Simulation summary

α-cristobalite SiO2(101) with 4.9 single silanols per nm², reaction O-WCl4* + NH3 → O-WCl3(NH2)* + HCl (co-reactant's ligand exchange; following O-H* + WCl5 → O-WCl4* + HCl; the grafted W is bonded to one O and one OH of the surface), 1.63 nm² cell; RPBE//r2SCAN+rVV10 (remark: not checked against measurements); pre-reaction adsorption energy, negative when bound -1.36 eV; net reaction energy including product desorption, from separated reactants to separated products -0.29 eV; reaction energy from separated reactants to separated products, best site found 0.01 eV; energy of the adsorbed products relative to the separated reactants, before desorption -0.44 eV; desorption energy of the gaseous product 0.15 eV